DFT results

1. CuTiO3 in P-1: LDA largest spin moment on one atom 0.000 μB
2. Mg2AgInTe4 in I-42m, Pb-for-In substitution, 1/5 substitution: r2SCAN theoretical widest gap near the Fermi level 0.899 eV, theoretical gap between filled and empty levels 0.128 eV
3. YZn2Al2 in I4/mmm, Ga substituting for Al, 1 in 10: HSE06 substitution energy -0.05 eV
4. YRuZn2 in I4/mmm: PBEsol elastic Debye temperature 272.1 K
5. Y2Ir4CuP3 in P-4m2: PBEsol density of states within about 0.4 eV of the Fermi level 0.354 states/eV per atom
6. ScHfAg4 in P4/mmm, neutral Sc vacancy, 24-atom cell, from the pure elements: PBEsol formation energy 2.84 eV
7. Zr4NbN4(100) surface in I4/m, film 3.5 angstroms in thickness: PET-MAD-S 1.6 (machine-learned potential) surface energy 2.29 J/m2
8. Y3Pd12In in P4/mmm: PBEsol density of states within about 0.4 eV of the Fermi level 0.646 states/eV per atom
9. ordered TlBr0.8I0.2(100) surface in C2/m, film 13.5 angstroms in thickness: HSEsol theoretical band gap 3.14 eV
10. TaCo2Cu in P4/mmm, Zr substituting for Ta, 1 in 8: r2SCAN lattice constant a 3.804 Å, lattice constant c 3.356 Å, mean distance from the doped site to its 12 nearest neighbours 2.624 Å, change in volume per atom 0.772 %
11. L21 ScCu2Ga(110) surface, film 10.8 angstroms in thickness: r²SCAN+SOC work function 3.95 eV
12. Hf6RuS in P-1: r2SCAN density 12.36 g/cm³, mean distance to the nearest neighbour 2.475 Å, lattice constant a 5.161 Å, lattice constant b 5.858 Å, lattice constant c 5.885 Å, mean distance from Hf to its nearest neighbour 2.472 Å
13. Ag3AuHg4S4 in P-1: r2SCAN mean distance from Ag to its 2 nearest neighbours 2.386 Å
14. B2 PdAl in Pm-3m: BEEF-vdW density of states within about 0.4 eV of the Fermi level 0.324 states/eV per atom
15. Ti2AlC MAX phase: N12 density of states within about 0.4 eV of the Fermi level 0.402 states/eV per atom
16. Ta8Mo(101) surface in I4/mmm, film 12.3 angstroms in thickness: PBEsol (remark: doubtful) density of states within about 0.2 eV of the Fermi level 1.045 states/eV per atom
17. LaZnSi in I4_1md: HISS theoretical band gap 0.00 eV
18. SiGe in P3m1, neutral Ge-on-Si antisite, 36-atom cell: r2SCAN mean outward shift of the defect site's first shell of neighbours 0.037 Å, largest shift of a host atom 0.040 Å
19. Fe2Co(110) surface in I4/mmm, film 9.9 angstroms in thickness: HSE06 (remark: doubtful: it includes the strain energy of another functional's geometry) surface energy 2.56 J/m2
20. CaHfS3 in Pnma, (100) surface, 3.5 Å film: GW (G0W0 from r²SCAN) theoretical band gap 2.24 eV
21. CoRhF6(11-20) surface in R-3, film 12.4 angstroms in thickness: r²SCAN+rVV10 largest spin moment on one atom 3.030 μB
22. Cd3HgSn2Si2P8 in C2: r2SCAN formation energy -0.13 eV/atom
23. CaMg4Rh in Pmma, neutral Ca antisite on the Rh site, 48-atom supercell, elemental reference states: r2SCAN formation energy 3.16 eV
24. CaY2Cu2Al7 in R-3m, Cd-for-Al substitution (6-fold site), 1/28 substitution: r²SCAN+rVV10 density of states within about 0.4 eV of the Fermi level 0.373 states/eV per atom
25. KRh2P2(100) surface in I4/mmm, film 5.8 angstroms in thickness: MS-B86bl work function 3.94 eV
26. Pd3Sn in I4/mmm: PBEsol density of states within about 0.2 eV of the Fermi level 0.342 states/eV per atom, mean Fermi velocity 7.980 10⁵ m/s
27. Li2MgCl4 in Cmmm, Sb-for-Mg substitution, 1/4 substitution: PBEsol net spin moment of the cell 1 μB, largest spin moment on one atom 0.327 μB
28. TiMo2VS8 in P3m1, Ta-for-Mo substitution (site 1 of 2), 1/6 substitution: r2SCAN (remark: doubtful: it includes the strain energy of another functional's geometry) substitution energy -0.63 eV
29. NbPdSi in Pnma, Ni-for-Pd substitution, 1/8 substitution: r²SCAN+rVV10 density of states within about 0.4 eV of the Fermi level 0.532 states/eV per atom
30. In3Ga5P5As3 in Pmm2, neutral In vacancy defect (next to 2 As and 2 P), 32-atom supercell, elemental reference states: MACE-MPA-0 (machine-learned potential) formation energy 1.92 eV
31. CsNaPb2Br6 in R3, neutral Na self-interstitial, supercell of 30 atoms: HSE06 (remark: doubtful) net spin moment of the cell 0.500 μB, largest spin moment on one atom 0.046 μB
32. RbAuS2(100) surface in Cmcm, film 14.2 angstroms in thickness: HSE06 mean distance to the nearest neighbour 2.584 Å, distance between the film's outermost nuclei 11.49 Å, shortest distance between two atoms 2.339 Å